Computed values

Mn$_3$(AsO$_4$)$_2$ (space group P4$_3$32, No. 212) by HSE06 hybrid DFT -> ΔH$_f$ -1.66 eV per atom; vs measured: Mn3(AsO4)2 (phase not stated): formation enthalpy = -2366.3 kJ/mol (single crystal, 298.15 K)